At the ωB97M-V/SMD//B3LYP-D4 level, Si–O bond cleavage in SiH(GeH$_{3}$)$_{2}$-OH (a cluster model of SiGe) by HF together with H$_{3}$O⁺ in aqueous solution (associative route in 1 M pre-associated etchant with 3 extra explicit solvent waters) (remark: this method missed its lab check) shows a gas-phase electronic part of the Gibbs energy barrier at 25 °C of -40.8 kJ/mol, a continuum solvation part of the Gibbs energy barrier at 25 °C of 30.2 kJ/mol, a zero-point part of the Gibbs energy barrier at 25 °C of 3.0 kJ/mol, a thermal enthalpy part of the Gibbs energy barrier at 25 °C of 2.0 kJ/mol and an entropic (-TΔS) part of the Gibbs energy barrier at 25 °C of 49.4 kJ/mol.